{"formula": "RbNaIn2Te4", "sg": "P4/mcc", "xc": "r2SCAN meta-GGA", "density [g cm⁻³]": 5.11, "energy above the lowest-energy combination of other phases [meV per atom]": 9, "atomization energy per atom [eV atom⁻¹]": 2.78}
{"formula": "Be2BrF3", "sg": "P21", "xc": "r2SCAN meta-GGA", "density [g cm⁻³]": 2.75, "energy above the lowest-energy combination of other phases [meV per atom]": 22}
{"formula": "clinopyroxene zinc metasilicate", "sg": "C2/c", "xc": "r2SCAN meta-GGA", "density [g cm⁻³]": 4.23, "atomization energy per atom [eV atom⁻¹]": 5.40, "experiment": "ZnSiO3 (amorphous): density 3.86 g/cm³ (glass)"}
{"formula": "Li2La2Co15", "sg": "R-3m", "xc": "DFT (PBE)", "density [g cm⁻³]": 7.71, "energy above the lowest-energy combination of other phases [meV per atom]": 22, "atomization energy per atom [eV atom⁻¹]": 4.59, "electronic density of states at the Fermi level N(EF) [per eV per atom]": 1.26}
{"formula": "WSI", "sg": "F-43m", "xc": "r2SCAN+rVV10", "density [g cm⁻³]": 8.19, "energy above the lowest-energy combination of other phases [meV per atom]": 53, "atomization energy per atom [eV atom⁻¹]": 4.82}
{"formula": "MgNi2O5", "sg": "P-1", "xc": "r2SCAN+U", "density [g cm⁻³]": 4.71}
{"formula": "niobium(II) oxide (NbO)", "sg": "Pm-3m", "xc": "r2SCAN meta-GGA", "density [g cm⁻³]": 7.23, "energy above the lowest-energy combination of other phases [meV per atom]": -51, "atomization energy per atom [eV atom⁻¹]": 6.85, "electronic density of states at the Fermi level N(EF) [per eV per atom]": 0.35, "experiment": "density 7.3 g/cm³ (X-ray), cohesive energy 7.3 eV per atom (heat of atomization of crystalline solid)"}
{"formula": "Mn5Si3C", "sg": "P63/mcm", "xc": "DFT-LDA", "density [g cm⁻³]": 6.87, "electronic density of states at the Fermi level N(EF) [per eV per atom]": 0.97}
{"formula": "BaLa(BO3)(CO3)", "sg": "P21/m", "xc": "r2SCAN meta-GGA", "density [g cm⁻³]": 4.57, "energy above the lowest-energy combination of other phases [meV per atom]": 42, "atomization energy per atom [eV atom⁻¹]": 6.54}
{"formula": "RbMg2HTe2", "sg": "P4/mmm", "xc": "r2SCAN+rVV10", "density [g cm⁻³]": 4.12, "atomization energy per atom [eV atom⁻¹]": 2.88}
{"formula": "ZrTaNi2P2", "sg": "Pmn21", "xc": "r2SCAN meta-GGA", "density [g cm⁻³]": 9.35, "energy above the lowest-energy combination of other phases [meV per atom]": 64, "atomization energy per atom [eV atom⁻¹]": 5.93, "electronic density of states at the Fermi level N(EF) [per eV per atom]": 0.55}
{"formula": "scheelite-type silver(I) perrhenate", "xc": "r2SCAN meta-GGA", "density [g cm⁻³]": 7.13, "energy above the lowest-energy combination of other phases [meV per atom]": -147, "atomization energy per atom [eV atom⁻¹]": 5.04, "experiment": "density 7.05 g/cm³ (298 K)"}